Simulation summary

Crystal, System, Method, Remark, Piezoelectrically stiffened longitudinal sound velocity along the c axis [km/s]
wurtzite GaN with Y on 8.33% of the cation sites, "(0001) film at +1% biaxial strain, one quasi-random Ga44Y4N48 cell", DFT-PBEsol, not checked against measurements, 7.27